ZnCd3Ga2N2O4 in P1 | DFT-PBEsol | energy of mixing from Zn2GaNO2 and Cd2GaNO2 in the Cmc21 structure: 7.589 meV/atom